- N site occupied by O in a stack of amorphous SiO2 between two TiN(001) contacts with an extra 1.7 O per nm², site in the electrode's interface layer (interface 1), CN(Ti) = 5, 8.6×10¹³ cm⁻²: LAK (remark: one site in one model; only its sign was checked against measurements) ΔΦ_B,n (> 0 when the effective work function increases) -0.03 eV
- the gas-phase dissociative electron attachment e⁻ + H2CS → CH2⁻ + S: ωB97M-V//ωB97X-D3(BJ) (remark: not checked against measurements) thermochemical onset at 0 K 5.01 eV
- a-SiO2 with a low mass density, one H2O molecule, in the ring of 7 Si and 7 O forming one cell's limiting constriction, whose centre lies 2.38 Å from the nearest atom of the undistorted network, shortest contact 1.89 Å for H···O: r²SCAN on r²SCAN+rVV10 geometries (remark: not checked against measurements; the glass is a bond-switching model; one of the path's saddles is unconfirmed, so the barrier may be too low; a lower path may be missing) E_TS − E_gas for permeation (TS: highest point of the easiest path through the glass, gas: free-gas reference state) 0.06 eV, diffusion energy barrier ΔE_diff (top of the easiest pathway through the glass, with the lowest-energy site as zero) 0.43 eV
- amorphous In-Ga-Zn oxide (In:Ga:Zn = 2:1:1), Zn atom (neighbours O at 1.91, 2.02, 2.02 and 2.08 Å; nearest metal In at 3.10 Å; 2.41 Å from the defect) at interstitial H (charge +1; as a hydroxyl; nearest metals Zn at 2.4 Å, In at 2.6 Å, Zn at 2.6 Å, Ga at 2.7 Å and In at 2.8 Å): r²SCAN ΔSCF (remark: not checked against measurements; a learned potential made the glass; includes a lasting rearrangement of the glass; without the cell's charged background, about 0.2 eV higher per unit of positive charge) Zn 2p XPS binding energy shift vs. the mean over Zn atoms in the defect-free film 0.32 eV
- NbAs (I41md), free-standing (001) nanofilm (thickness 1.77 nm), asymmetric slab of 12 atomic layers, Nb-terminated top surface with an ordered N adlayer at 8.3 atoms/nm², T = 300 K, transport along the lower-conductance in-plane <100> direction, projected onto atomic spheres: r2SCAN relative contribution of atomic layer 12 from the top (arsenic) to the ballistic conductance 9.7 %
- amorphous WO3 with 4.1 × 10¹⁴ OH/cm² (model of W native oxide), reaction O-H* + MoO2(acac)2 → O-MoO(OH)(acac)2* (MoO2(acac)2 = bis(acetylacetonato)dioxomolybdenum), cell footprint 1.46 nm²: r²SCAN+rVV10 (remark: one patch of a glass that a learned potential made) d_H-O (new bond, product state) 0.99 Å, d_Mo-O (new bond, product state) 2.19 Å
- SiOCH(CH2N(CH3)2)(CH3) adsorbate on Si-terminated NiSi2(111): optB88-vdW//rev-vdW-DF2 (remark: the same calculation in rev-vdW-DF2 missed its lab check) formation energy relative to CH4(g), NH3(g), H2O(g), SiH4(g) and H2(g) 3.01 eV
- TaN(001)/a-Al2O3/TaN(001) MIM structure with 4.8 added oxygen atoms per nm², mean line of the regular Al atoms 3 to 5.5 Å from the metal in the amorphous Al2O3 in a stack: PBEsol ΔSCF on r²SCAN geometries (remark: one small model of the interface; the stack has a lower, rebuilt form; the oxide's binding energies are probably too high) Al 2p binding energy relative to the Fermi level, calibrated to one measured line 75.38 eV